First-principles data

MnPt3Ni2 [P2/m, No. 10] by DFT-PBEsol → mean distance from the Mn site to its 12 nearest neighbours 2.665 Å
Fe2MnNi [P2/m] by DFT-PBEsol (remark: doubtful) → mean distance from the Mn site to its 12 nearest neighbours 2.449 Å
Fe3MnPt3Ni [P2/m] by DFT-PBEsol → mean distance from the Mn site to its 12 nearest neighbours 2.677 Å
MnPd [C2/m, No. 12] by DFT-PBE (remark: not the ground state) → mean distance from the Mn site to its 12 nearest neighbours 2.810 Å